Computed values

compound	space group	case	functional	electron effective mass [m_e]
Sr2PbZrO6	Fm-3m	at 5 GPa	SCAN	0.38
YScIn2N4 (yttrium scandium indium nitride)	Cm, No. 8	shear strain of +3% between the [001] and [010] directions	GGA-PBE	0.15
Hf2ZrTiO8	R3m	at 4 GPa	GGA-PBE	2.51
N2OTi2	Cmc21, No. 36	-	LDA	0.90